First-principles data

zinc-blende GaAs (space group F-43m) by PET-OMAD-S (machine-learned potential) → Vickers hardness (empirical model) 5.653 GPa, aggregate compressional wave velocity VP 4.634 km s⁻¹, vt (polycrystal) 2.661 km s⁻¹, θD^el 310.7 K; vs observed: microindentation hardness 7.21 GPa, longitudinal speed of sound 5.2 km/s (cubic), transverse speed of sound 3.35 km/s (single crystal, 300 K, piezoelectrically active shear mode), Debye temperature 344 K (zincblende, 300 K)